Computed values

Q: What does r2SCAN give for an O atom (neighbours Ga at 1.88 Å (which has 5 O), Zn at 1.96 Å (4 O), Zn at 2.02 Å (4 O), In at 2.23 Å (6 O)) in a-InGaZnO4 (cooling rate 3 K/ps) (defect-free, quenched sample 1) (remark: not checked against measurements; a learned potential made the glass)?
A: The initial-state O 1s core-level binding energy shift relative to the O average in the defect-free film is 0.45 eV.